{"compound": "wurtzite Ga0.75Sc0.25N alloyed with B at 2.08% of the cation sites", "system": "fully relaxed Ga35Sc12BN48 supercell, one special quasi-random structure", "method": "r2SCAN+rVV10", "remark": "this method missed its lab check", "high-frequency dielectric constant perpendicular to the c axis": 5.70, "out-of-plane optical dielectric constant (parallel to c)": 5.86}